First-principles data

r2SCAN+U shifted to the HSE06 gap run on MgFeRhO4 (P4122) finished: direct absorption onset at α = 1 μm⁻¹ = 2.81 eV, calculated excess of the optical onset over the energy gap = 0.06 eV, direct absorption onset at α = 10 μm⁻¹ = 3.06 eV, optical absorption coefficient for vertical transitions at a wavelength of 589 nm = 0.00 per μm, ideal PCE at 0.5 μm absorber thickness (direct transitions only) = 6.9 %
r2SCAN+rVV10 shifted to the HSE06 gap run on C12H9Cl5FeN3P3 (P21/m) finished: direct absorption onset at α = 1 μm⁻¹ = 3.73 eV, calculated excess of the optical onset over the energy gap = 0.04 eV, direct absorption onset at α = 10 μm⁻¹ = 3.78 eV, optical absorption coefficient for vertical transitions at a wavelength of 589 nm = 0.00 per μm, ideal PCE at 0.5 μm absorber thickness (direct transitions only) = 0.5 %
r2SCAN shifted to the HSE06 gap run on trigonal NaLiReF6 (#163) finished: direct absorption onset at α = 1 μm⁻¹ = 7.87 eV, calculated excess of the optical onset over the energy gap = 3.69 eV, direct absorption onset at α = 10 μm⁻¹ = 7.92 eV, optical absorption coefficient for vertical transitions at a wavelength of 589 nm = 0.00 per μm, ideal PCE at 0.5 μm absorber thickness (direct transitions only) = 0.0 %
r2SCAN shifted to the HSE06 gap run on monoclinic KEuBeF6 (#11) finished: direct absorption onset at α = 1 μm⁻¹ = 6.21 eV, calculated excess of the optical onset over the energy gap = 0.80 eV, direct absorption onset at α = 10 μm⁻¹ = 6.91 eV, optical absorption coefficient for vertical transitions at a wavelength of 589 nm = 0.00 per μm, ideal PCE at 0.5 μm absorber thickness (direct transitions only) = 0.0 %
r2SCAN+rVV10 shifted to the HSE06 gap run on monoclinic Tl2(SeO3)3 (#14) finished: direct absorption onset at α = 1 μm⁻¹ = 3.81 eV, calculated excess of the optical onset over the energy gap = 0.10 eV, direct absorption onset at α = 10 μm⁻¹ = 3.99 eV, optical absorption coefficient for vertical transitions at a wavelength of 589 nm = 0.00 per μm, ideal PCE at 0.5 μm absorber thickness (direct transitions only) = 0.3 %
r2SCAN shifted to the HSE06 gap run on monoclinic ZnInF5 (#15) finished: direct absorption onset at α = 1 μm⁻¹ = 6.65 eV, calculated excess of the optical onset over the energy gap = 1.00 eV, direct absorption onset at α = 10 μm⁻¹ = 7.24 eV, optical absorption coefficient for vertical transitions at a wavelength of 589 nm = 0.00 per μm, ideal PCE at 0.5 μm absorber thickness (direct transitions only) = 0.0 %
r2SCAN+rVV10 shifted to the HSE06 gap run on monoclinic Cs2Na2ThSe4 (#12) finished: direct absorption onset at α = 1 μm⁻¹ = 3.24 eV, calculated excess of the optical onset over the energy gap = 0.34 eV, direct absorption onset at α = 10 μm⁻¹ = 3.79 eV, optical absorption coefficient for vertical transitions at a wavelength of 589 nm = 0.00 per μm, ideal PCE at 0.5 μm absorber thickness (direct transitions only) = 2.9 %
r2SCAN+rVV10 shifted to the HSE06 gap run on orthorhombic K2PuCl5 (#62) finished: direct absorption onset at α = 1 μm⁻¹ = 3.48 eV, calculated excess of the optical onset over the energy gap = 0.05 eV, direct absorption onset at α = 10 μm⁻¹ = 6.05 eV, optical absorption coefficient for vertical transitions at a wavelength of 589 nm = 0.00 per μm, ideal PCE at 0.5 μm absorber thickness (direct transitions only) = 1.1 %